Computed values

tetragonal InCu2O4(211) slab in I41/a, no. 88, Cu termination above O, from the bulk band edges
functional: DFT-HSE06
VBM depth below vacuum: 6.62 eV

monoclinic Bi4Sb2S9(11-1) slab in C2/c, no. 15, a half-occupied layer of Bi2S2 termination above S, from the bulk band edges
functional: DFT-HSE06
VBM depth below vacuum: 5.52 eV

Cu2CoSnSe4 in I-42m, (001) surface, ending in half a plane of Cu over 2 Se, from the bulk band edges
functional: DFT-r2SCAN
VBM depth below vacuum: 4.97 eV

monoclinic AlSr3N3(001) slab in P21/c, no. 14, Sr termination above N, from the bulk band edges
functional: DFT-r2SCAN
VBM depth below vacuum: 2.28 eV

monoclinic LaSiP3(010) slab in P21/c, no. 14, P termination above La, from the bulk band edges
functional: DFT-HSE06
VBM depth below vacuum: 4.08 eV

Ag2InGaTe2Se2 in C2, (11-1) surface, ending in Ag over Se, from the bulk band edges
functional: DFT-HSE06
VBM depth below vacuum: 5.71 eV

triclinic C18H30CdN4O6S2(110) slab in P-1, no. 2, H (out of C3H) termination above H, H (out of CNH), C (out of CH), H, a half-occupied layer of H, H (out of CH), CN (out of CNH), CH, 2 H, OH3, 3 C (out of C3H) and C, from the bulk band edges
functional: r2SCAN+rVV10
VBM depth below vacuum: 5.10 eV

triclinic Ni9O10(2-21) slab in P-1, no. 2, O termination above Ni9O8, from the bulk band edges
functional: r2SCAN+U
VBM depth below vacuum: 5.30 eV